Simulation summary

We ran r2SCAN+rVV10 on a surface N atom (bonded to 3 Al, and to Al of the adsorbate; 1.7 Å below the adsorbate-free surface's top heavy atom) beside the adsorbed product of the step N-AlMe(OiPr)* + NH3 → N-Al(NH2)(OiPr)* + CH4 (earlier: AlMe2(OiPr) monomer binds at N-H and loses Me as CH4) on (101̄0)-oriented AlN whose outermost Al atoms each carry one NH₂ and whose outermost N atoms each carry one H (surface coverage 1.08 nm⁻²) (remark: the product may have lower forms) and found that its shortest N–Al bond length is 1.88 angstrom, its maximum bond distance r_max(N–Al) is 1.90 angstrom and its r(N_surf–Al_ads) is 1.90 angstrom.